Simulation summary

Q: What does r²SCAN give for MgTiSn₄ in I4/mcm, no. 140?
A: The mean atomic volume is 23.9 Å3/atom.

Q: What does r²SCAN give for Ni2BiS in I-42d?
A: The free-carrier plasma frequency is 2.96 eV, the Fermi velocity vF (rms) is 4.43 ×10⁵ m/s, the electrical resistivity times electron MFP is 26.9 ×10⁻¹⁶ Ω m², the minimum plasma energy ħω_p is 2.80 eV, the maximum plasma frequency is 3.27 eV and the ρλ product along the best axis is 21.9 ×10⁻¹⁶ Ω m².